- an O vacancy with added 2 H near the interface of Al2O3 on As-terminated In0.5Ga0.5As(001), 1.0 Å into the amorphous Al2O3 from interface 1, the upper As-terminated (001) face of In0.5Ga0.5As against Al2O3: r²SCAN (remark: one site in one model; this method missed its lab check) As-H bond length (charge state 0) 1.496 Å, harmonic As-H stretch wavenumber (charge state 0) 2285 cm-1, anharmonic As-H stretch wavenumber (charge state 0) 2213 cm-1, harmonic As-D stretch wavenumber (charge state 0) 1627 cm-1, anharmonic As-D stretch wavenumber (charge state 0) 1590 cm-1